First-principles data

According to DD-PBE0 on HSE06 geometries, a Nb-for-Hf substitution neighboring a F-for-O substitution in monoclinic hafnium oxide (charge 0, spin 1, on the O site with 3 Hf at a mean 2.08 Å, about C1 symmetry, nucleus: Hf with 7 O at 2.05 to 2.26 Å, 3.35 Å from the atom with the most spin) (remark: hardly checked against measurements for such a metal; the isotropic part lacks core polarization) has an isotropic ¹⁷⁷Hf hyperfine coupling a of 7.44 MHz and an axial ¹⁷⁷Hf hyperfine coupling b (A∥ = a + 2b) of -0.19 MHz.